First-principles data

evGW0@r²SCAN run on LiCuBi2O2S2 (space group P-4m2) finished: computed E_gap = 1.42 eV
MACE-MPA-0 (machine-learned potential) run on SnAl2S4 (space group Cmcm, #63) finished: atomic volume = 19.4 Å3/atom
r²SCAN run on BiSn2LaO6 (space group R-3, #148) finished: a = 6.421 Å, lattice parameter c = 14.01 Å, crystallographic density Dx = 6.785 g/cc, ⟨dNN⟩ = 2.177 Å
r²SCAN run on CdMg2GeO4 (space group Cm, #8) (remark: doubtful: it includes the strain energy of another functional's geometry) finished: enthalpy of formation = -1.78 eV per atom
PBEsol run on NiCoNb2Si2 (space group R-3m, #166) (remark: without LO-TO splitting) finished: highest-frequency Γ mode without LO–TO splitting = 347 cm^-1
r²SCAN run on Bi3La4Te (space group Pmmm, #47) finished: atomic volume = 36.3 Å3/atom
GW (G0W0@PBEsol) run on GaRhLi2 (space group F-43m, #216), ε_biax = -2.4% in the (001) plane finished: mean density of states in a window of roughly ±0.2 eV centred on EF = 0.333 states/eV per atom, mean Fermi speed = 7.564 10⁵ m/s
EAM (force field) run on NiPtCo5Fe5 (space group Imm2, #44), ε_biax = +0.5% in the (001) plane finished: atomic volume = 11.4 Å3/atom
PBEsol run on Nb5B6 (space group Cmmm, #65), ε_biax = -2.4% in the (100) plane finished: mean density of states in a window of roughly ±0.4 eV centred on EF = 0.257 states/eV per atom, E(ε) − E(0) = 25.07 meV atom⁻¹, avg. in-plane stress (+ = tension) = -16.54 GPa
PBEsol run on Ce2O2Cl5 (space group Cmmm, #65), ε_biax = -2.25% in the (010) plane finished: mean density of states in a window of roughly ±0.2 eV centred on EF = 0.588 states/eV per atom, E(ε) − E(0) = 11.89 meV atom⁻¹, avg. in-plane stress (+ = tension) = -3.572 GPa
PBEsol run on TlSr2BiO5 (space group Immm) finished: computed E_gap = 1.45 eV
EAM (force field) run on Ni2Fe7 (space group P-3m1, #164) finished: shear modulus (VRH average) = 66.33 GPa, aggregate Young's modulus Y (VRH) = 174.9 GPa, elastic stiffness coefficient c11 = 281.6 GPa, elastic stiffness coefficient c12 = 113.4 GPa, elastic stiffness coefficient c13 = 85.82 GPa, elastic stiffness coefficient c33 = 310.0 GPa
SevenNet-0 (machine-learned potential) run on WNi2Si2 (space group I4/mmm) finished: minimum optical phonon frequency ω_min at the Γ point (imaginary modes negative) = -30.00 cm^-1
PBEsol run on Nb5W4Co (space group P4/mmm) (remark: not the ground state; doubtful; without LO-TO splitting) finished: highest-frequency Γ mode without LO–TO splitting = 261 cm^-1
r²SCAN run on Sn3In5AuPd3 (space group Cm, #8), using the Cu3AuIn5Sn3 cell parameters finished: ⟨dNN⟩ = 2.761 Å, mean distance between the palladium site and the 8 closest atoms = 2.762 Å
r²SCAN run on Mg2Zr2Mn (space group I4/mmm), -3% uniaxial strain along [110] (remark: doubtful: two programs disagree under PBEsol) finished: lattice parameter c = 20.88 Å